DFT results

Crystal; Symmetry; System; measured; Method; Result
spinel Ga2MgO4; -; -; a = 8.278 Å (spinel), density = 5.317 g/cm³ (spinel, single crystal, X-ray density); DFT (PBE); "lattice constant a 8.457 Å; density 5.002 g/cm³; mean distance to the nearest neighbour 2.001 Å; mean distance from Ga to its 6 nearest neighbours 2.026 Å"
HfTaNbC3; Imm2; -; -; DFT (r2SCAN); "lattice constant a 3.196 Å; lattice constant b 4.523 Å; lattice constant c 9.592 Å; density 11.70 g/cm³; mean distance to the nearest neighbour 2.249 Å; shortest distance between two atoms 2.235 Å"
ordered In0.5Al1.5O3; Cm; -; -; DFT (PBEsol); "lattice constant a 11.05 Å; lattice constant b 2.971 Å; lattice constant c 6.338 Å"
rocksalt ZrAs; -; -; a = 5.434 Å (B1); DFT (PBE); lattice constant a 5.470 Å
Mg3Al2O6; R3m; -; -; DFT (r2SCAN); "lattice constant a 3.134 Å; lattice constant c 40.34 Å"
ZnCdSSe; P3m1; Te on the S site (Te_S), 1-in-9 replacement; -; DFT (r2SCAN); "lattice constant a 4.074 Å; lattice constant c 6.812 Å; mean distance from the doped site to its 4 nearest neighbours 2.687 Å; change in volume per atom 2.097 %"
Cd4RbAs3; R-3m; Se on the As site (Se_As) (8-fold site), 1-in-12 replacement; -; DFT (PBEsol); "lattice constant a 4.494 Å; lattice constant c 36.63 Å; mean distance from the doped site to its 8 nearest neighbours 2.985 Å; change in volume per atom 0.973 %"
PtTe; R-3m; Br on the Te site (Br_Te), 1-in-14 replacement; -; r2SCAN+D3(BJ); "lattice constant a 3.953 Å; lattice constant c 20.17 Å; mean distance from the doped site to its 3 nearest neighbours 2.639 Å; change in volume per atom -0.165 %"
CsHF2; I4/mcm; -; a = 6.14, c = 7.84 Å (α, 313 K), density = 3.86 g/cm³; DFT (LDA); "lattice constant a 5.922 Å; lattice constant c 7.514 Å; density 4.333 g/cm³; mean distance to the nearest neighbour 1.600 Å; mean distance from Cs to its 8 nearest neighbours 2.969 Å"
Ti2CoAl3; Pmm2; -; -; DFT (PBEsol); "lattice constant a 3.838 Å; lattice constant b 3.919 Å; lattice constant c 11.51 Å"
Cu3Ca2SrO6; P2/m; Cl on the O site (Cl_O) (site 1 of 2), 1-in-12 replacement; -; DFT (PBE); "lattice constant a 5.634 Å; lattice constant b 3.337 Å; lattice constant c 8.970 Å; mean distance from the doped site to its 2 nearest neighbours 2.215 Å; change in volume per atom 5.773 %"
Mo2ZrN3; P6322; -; -; DFT (LDA); "lattice constant a 5.013 Å; lattice constant c 5.705 Å; density 8.697 g/cm³; mean distance to the nearest neighbour 2.182 Å; shortest distance between two atoms 2.167 Å"
Al3GaN3P; P3m1; In on the Al site (In_Al) (next to 1 N), 1-in-12 replacement; -; DFT (PBE); "lattice constant a 3.321 Å; lattice constant c 11.12 Å; mean distance from the doped site to its nearest neighbour 2.172 Å; change in volume per atom 1.745 %"
ordered NbAs0.5P0.5; Imm2; Si on the P site (Si_P), doped with 20% silicon; -; DFT (PBEsol); "lattice constant a 3.378 Å; lattice constant b 3.405 Å; lattice constant c 11.43 Å; mean distance from the doped site to its 6 nearest neighbours 2.580 Å; change in volume per atom 0.642 %"
Zr4Al2CN; P-3m1; -; -; DFT (PBEsol); "lattice constant a 3.261 Å; lattice constant c 14.34 Å"
CoFeTaSc; P4mm; -; -; DFT (PBE); "lattice constant a 3.076 Å; lattice constant c 6.304 Å"
η-Ni3Ti; P63/mmc; -; a = 5.093, c = 8.32 Å (DO24); DFT (PBE); "lattice constant a 5.105 Å; lattice constant c 8.326 Å; density 7.915 g/cm³; mean distance to the nearest neighbour 2.517 Å; shortest distance between two atoms 2.474 Å"
SnMo2WTe8; Pm; As on the Te site (As_Te) (site 8 of 8), 1-in-16 replacement; -; r2SCAN+D3(BJ); "lattice constant a 6.314 Å; lattice constant b 3.543 Å; lattice constant c 14.16 Å; mean distance from the doped site to its 3 nearest neighbours 2.570 Å; change in volume per atom -1.607 %"
Cd3SeTe2; Imm2; -; -; DFT (PBEsol); "lattice constant a 4.502 Å; lattice constant b 13.50 Å; lattice constant c 6.341 Å"
ordered Ga0.5Al0.5As; P1; Zn on the Ga site (Zn_Ga) (site 2 of 2), 1-in-8 replacement; -; DFT (r2SCAN); "lattice constant a 4.014 Å; lattice constant b 6.927 Å; lattice constant c 6.947 Å; mean distance from the doped site to its 4 nearest neighbours 2.445 Å; change in volume per atom -0.143 %"
Al2Co3Ir3; P-6m2; Ni on the Co site (Ni_Co), doped with 11.1% nickel; -; DFT (PBEsol); "lattice constant a 5.335 Å; lattice constant c 4.104 Å; mean distance from the doped site to its 12 nearest neighbours 2.615 Å; change in volume per atom -0.032 %"
NiAl; R-3m; -; NiAl (B2, Pm-3m): density = 5.98 g/cm³; DFT (PBE); "lattice constant a 4.093 Å; lattice constant c 5.005 Å; density 5.877 g/cm³; mean distance to the nearest neighbour 2.502 Å; mean distance from Ni to its 8 nearest neighbours 2.505 Å"
CoVZrSi2; I-4m2; -; -; DFT (PBEsol); "lattice constant a 3.721 Å; lattice constant c 10.35 Å"
beta1-Cu3Al; Fm-3m; -; a = 5.84 Å (DO_3); DFT (PBE); "lattice constant a 5.857 Å; density 7.196 g/cm³; mean distance to the nearest neighbour 2.536 Å; mean distance from Cu to its 8 nearest neighbours 2.536 Å"
HfZr2TiO8; C222; -; -; DFT (PBEsol); "lattice constant a 5.557 Å; lattice constant b 10.39 Å; lattice constant c 5.563 Å; density 5.552 g/cm³; mean distance to the nearest neighbour 2.005 Å; mean distance from O to its 3 nearest neighbours 2.053 Å"
wurtzite Si0.5Ge0.5; -; Ga on the Si site (Ga_Si), doped with 5.56% gallium; -; DFT (PBEsol); "lattice constant a 3.919 Å; lattice constant c 6.465 Å; mean distance from the doped site to its 4 nearest neighbours 2.431 Å; change in volume per atom 0.338 %"
Si4C3Ge; P-43m; P substituting for C, 1 in 12; -; DFT (PBE); "lattice constant a 4.747 Å; mean distance from the doped site to its 4 nearest neighbours 2.296 Å; change in volume per atom 3.128 %"
Ga2CS; R3m; As on the S site (As_S), 1-in-7 replacement; -; PBE+D3(BJ); "lattice constant a 3.520 Å; lattice constant c 18.49 Å; mean distance from the doped site to its 4 nearest neighbours 2.410 Å; change in volume per atom 0.799 %"
CdZnS2; R3m; Au substituting for Zn, 1 in 7; -; DFT (PBEsol); "lattice constant a 3.967 Å; lattice constant c 19.45 Å; mean distance from the doped site to its 4 nearest neighbours 2.470 Å; change in volume per atom 0.681 %"
In2Ga6Se5S3; P3m1; -; -; PBE+D3(BJ); "lattice constant a 3.767 Å; lattice constant c 31.88 Å"
SnHfS2Se2; Pm; Ti on the Hf site (Ti_Hf), 1-in-4 replacement; -; PBE+D3(BJ); "lattice constant a 5.944 Å; lattice constant b 3.645 Å; lattice constant c 6.510 Å; mean distance from the doped site to its 6 nearest neighbours 2.530 Å; change in volume per atom -1.664 %"
TaHfC2; R-3m; -; -; DFT (PBE); "lattice constant a 3.226 Å; lattice constant c 31.62 Å"